First-principles data

wurtzite BeO in P63mc, interstitial Mo, with the pure elements as reservoirs by DFT-HSE06 (remark: a lower state may be missing; a hybrid suits this metal reservoir poorly; not checked against measurements) -> formation energy (charge -2, Fermi level at VBM) 29.99 eV, formation energy (charge -4, Fermi level at VBM) 46.31 eV
ferroelectric orthorhombic hafnium oxide, Nb atom occupying a Hf lattice site (NbHf), in the growth that favours it most, with chemical potentials relative to the elements of -0.73 eV for Nb and -3.7 eV for Hf by r2SCAN with HSE06 band edges (remark: an unsure finite-size correction; not checked against measurements) -> formation energy (charge -5, Fermi level at VBM) 26.59 eV